Task: estimate the LAK on r²SCAN geometries result for an In atom (bonded to 4 O; 2.91 Å from the defect) at interstitial H (charge -1; as a hydroxyl; nearest metals Zn at 2.4 Å, In at 2.6 Å, In at 2.6 Å, In at 2.9 Å and Zn at 3.2 Å) in InGaZnO<sub>4</sub> in a low-density amorphous state at 4.75 g/cm³ (remark: such values missed their lab check, which had only other elements; a learned potential made the glass; it may ionize in a larger cell; metals trap two of the electrons, and in HSE06 such forms are almost never as stable as charge +1; the sign means little, as η is near 1).
Answer: quadrupole coupling C_Q of ¹¹⁵In 190 MHz